First-principles data

| Formula | Symmetry | Functional | Result | lab value |
|---|---|---|---|---|
| half-Heusler MgCuSb | F-43m, #216 | DFT-PBEsol | lattice constant a 6.165 Å; density 5.942 g/cm³; mean distance to the nearest neighbour 2.669 Å; mean distance from Sb to its 4 nearest neighbours 2.669 Å | a = 6.152 Å (cubic fluorite-like) |
| Lu6Al2O | Fm-3m, #225 | HSE03 | calculated band gap 0.0 eV | - |